First-principles data

1. Ca<sub>4</sub>Sc<sub>6</sub>O<sub>13</sub> (I-43m): DFT (r2SCAN) theoretical energy gap 4.21 eV
2. Rb<sub>2</sub>KTlCl<sub>4</sub> (P2/m): RS-DDH theoretical energy gap 6.61 eV
3. Au<sub>4</sub>Al<sub>3</sub> (I4/mmm), +1.8% shear strain between [110] and [001]: DFT (r2SCAN) theoretical energy gap 0.00 eV
4. orthorhombic WO<sub>3</sub> (Pbcn), +1% uniaxial strain along [100]: DSH theoretical energy gap 3.65 eV [observed: unstrained WO3 (P21/c): band gap 2.75 eV (crystalline)]
5. Ga<sub>2</sub>AlAs<sub>3</sub> (I-4m2), -1% biaxial strain in the (001) plane: GLLB-SC theoretical energy gap 1.67 eV
6. HfTi2V6Mn3 (Immm), -2.4% biaxial strain in the (001) plane: hybrid DFT (HSE06) theoretical energy gap 0.00 eV
7. KRb3Tl2I6 (C2): hybrid DFT (HSE06) theoretical energy gap 4.15 eV
8. Hf<sub>3</sub>Ru<sub>2</sub>Co (P4/mmm): DFT-PBEsol theoretical energy gap 0.00 eV
9. SrCd<sub>4</sub> (I4/mmm): hybrid DFT (HSE06) theoretical energy gap 0.00 eV
10. SrO2 (Immm), on the lattice of CaO2: hybrid DFT (HSE06) theoretical energy gap 4.45 eV
11. YRhCuZn (F-43m): hybrid DFT (HSE06) theoretical energy gap 0.00 eV
12. RbK4AuSb2 (R-3m): hybrid DFT (HSE06) theoretical energy gap 1.48 eV
13. CuPSe (Pmn2<sub>1</sub>): PBEsol+SOC theoretical energy gap 0.00 eV
14. Ir<sub>2</sub>CuAl (P4mm): HSE03 theoretical energy gap 0.00 eV
15. Au<sub>3</sub>Zn (I4/mmm): DFT (LDA) theoretical energy gap 0.00 eV
16. SrAgSi (I-4m2): HSE12s theoretical energy gap 0.00 eV